DFT results

At the transition-state theory on HSE06-D3(BJ)//r²SCAN+rVV10 with a ωB97M-V cluster correction level, the reaction (O)2BCl* + H2O → (O)2B(OH)* + HCl (co-reactant's ligand exchange; following O-H* + BCl3 → O-BCl2* + HCl and then O-H* + O-BCl2* → (O)2BCl* + HCl; the grafted B is bonded to two O of the surface) on amorphous SiO2 with 4.1 OH per nm² (1.45 nm² cell) (remark: r2SCAN+rVV10 missed its lab check on barriers; one patch of a glass that a learned potential made) shows a log10 surface reaction rate constant (s⁻¹, from the adsorbed state, 300 °C) of 8.5 and a log10 surface reaction rate constant (s⁻¹, from the adsorbed state, 400 °C) of 9.0.